Calculated properties

When a free-standing (001) film of 6 cation layers cut from antipolar orthorhombic (Pbca) ZrO2 (indexed on a 10.1 × 5.3 × 5.1 Å cell, at -1.5% biaxial strain, bare) is calculated with LDA on r²SCAN+rVV10 geometries (remark: not checked against measurements), the surface energy (mean of both faces, relative to the equally strained crystal) is 1.96 J/m^2, the energy relative to the unstrained bulk monoclinic (P21/c) phase is 546.2 meV per cation, the excess energy of the equally strained parent bulk over the zero-strain bulk monoclinic polymorph (P21/c) is 22.2 meV per cation and the absolute electrostatic potential energy difference between the vacuum regions on either side of the slab is 0.00 eV.